DFT results

AlCu3 (11-20) surface in P3m1, no. 156, 6.6 Å thick; HISS; electron work function: 4.34 eV
HfSnSi2O8 in Cmmm, neutral O vacancy (next to 2 Si), 24-atom cell, from the pure elements; r2SCAN; formation energy: 6.61 eV